[transition-state theory on ωB97M-V//r2SCAN+rVV10] amorphous SiO2 with 4.1×10¹⁴ OH/cm², reaction O-H* + Ru(EtCp)2 → O-Ru(EtCp)* + EtCpH (Ru(EtCp)2 = bis(ethylcyclopentadienyl)ruthenium) at a full inhibitor layer of 1,3-dimethylimidazol-2-ylidene (bound by IMe + H* → C5H9N2*; 0.7 per nm²), lateral cell area 1.45 nm², under 10 Pa of gas (remark: not checked against measurements; one patch of a glass that a learned potential made; the product can fall back, so it assumes a further step that takes 1 s; the slab has a lower form; with estimated vibrations): log10 of the site-normalised net rate (s⁻¹) at 150 °C, parallel reactions not considered = -19.9, log10 of the site-normalised net rate (s⁻¹) at 250 °C, parallel reactions not considered = -16.5, log10 of the site-normalised net rate (s⁻¹) at 350 °C, parallel reactions not considered = -14.3
[transition-state theory on r2SCAN+rVV10] O-precovered W(110) (θ = 0.5 ML, threefold hollows, 2×1 structure), reaction [C4H9S]* + Ru(EtCp)2 → EtCp* + [C4H9S]Ru(EtCp) (Ru(EtCp)2 = bis(ethylcyclopentadienyl)ruthenium) at a full inhibitor layer of butanethiol (bound by BuSH → C4H9S* + ½ H2; 5.3 per nm²), lateral cell area 1.70 nm², under 10 Pa of gas (remark: not checked against measurements; an inhibitor lifts off the surface, over an unknown barrier; from a constrained structure, not a true saddle; the final products' energy is unknown; with estimated vibrations): log10 of the site-normalised net rate (s⁻¹) at 150 °C, parallel reactions not considered = -74.8, log10 of the site-normalised net rate (s⁻¹) at 250 °C, parallel reactions not considered = -60.7, log10 of the site-normalised net rate (s⁻¹) at 350 °C, parallel reactions not considered = -51.0